Calculated properties

r²SCAN run on PaCo2Sn in Fm-3m finished: volume per atom = 17.4 Å^3/atom
r²SCAN run on Sr2LaSb3O11 in Pn-3 finished: volume per atom = 13.6 Å^3/atom
r²SCAN run on ScInS2 in R-3m finished: volume per atom = 22.7 Å^3/atom
r²SCAN run on CaAlCrO4 in Pnma finished: volume per atom = 9.8 Å^3/atom
r²SCAN run on ordered Ba0.5Ca0.5O2 in P4/mbm finished: volume per atom = 15.1 Å^3/atom
PBEsol run on LaAc2GaN3 in P21 finished: volume per atom = 19.4 Å^3/atom
r²SCAN run on Ta2CAs2 in P-3m1 finished: volume per atom = 17.4 Å^3/atom
r2SCAN+rVV10 run on BiReO5 in P-1 finished: volume per atom = 15.7 Å^3/atom
r2SCAN+rVV10 run on Ac2MgHfTe6 in P21/c finished: volume per atom = 32.3 Å^3/atom
r2SCAN+rVV10 run on Hg4TeSe2S in I-42m finished: volume per atom = 29.4 Å^3/atom
r²SCAN run on PtAg3 in Pm-3m finished: volume per atom = 16.6 Å^3/atom
r²SCAN run on VW2O6 in P42/mnm finished: volume per atom = 10.8 Å^3/atom